With PBEsol, we obtain for V_Al–V_La complex in Al2La (Fd-3m) (remark: the same calculation in r2SCAN missed its lab check on diffusion in compounds) a barrier height for migration of 0.86 eV and a sum of defect formation energy and migration barrier, stoichiometric crystal at 300 °C of 3.58 eV.